[LDA] Mg3Al [Pm-3m, no. 221]: formation energy from the elements = 0.00 eV per atom
[PBEsol] TiPt2Ga [P63/mmc]: volume = 15.8 Å3/atom
[OFR2] ordered Ca5Mg0.5Cd0.5 [I4/mmm, no. 139]: electronic DOS in a window of about ±0.4 eV centered on the Fermi energy = 0.990 states/eV per atom
[revTPSS] VS2 [P63/mmc], on the lattice of NbS2: maximum atom-resolved spin moment = 1.047 μB
[HSE06] Ag5In [C2/m, no. 12]: theoretical VBM–CBM gap = 0.00 eV
[r²SCAN+rVV10] Mg3PtPd2 [P4/mmm, no. 123]: electronic DOS in a window of about ±0.4 eV centered on the Fermi energy = 0.249 states/eV per atom
[r²SCAN+D3(BJ)-ATM] AlRhF6 [R-3, no. 148] (remark: doubtful): average electron effective mass = 4.94 m0
[PBEsol] LiKSO4 [I-4, no. 82] (remark: without LO-TO splitting): highest Γ-point phonon frequency = 1102 1/cm
[HSE06+D3] Zn2Al2Se3Te2 [P-3m1]: lowest Γ-point phonon frequency excluding acoustic modes (imaginary reported as negative) = -89.89 1/cm
[r²SCAN+rVV10] SnSiSe3 [P2_1/c, no. 14]: direction-averaged hole mass mh (harmonic mean) = 0.724 m0, maximum zone-centre vibrational frequency of the computational cell = 483.3 1/cm
[HSE03] LaMnFeGe2 [I-4m2, no. 119]: electronic DOS in a window of about ±0.2 eV centered on the Fermi energy = 0.317 states/eV per atom, spin polarization near the Fermi level = -42.16 %, maximum atom-resolved spin moment = 4.145 μB
[PBEsol] BaZrF6 [Fm-3m, no. 225], at the lattice parameters of SrZrF6: theoretical VBM–CBM gap = 7.37 eV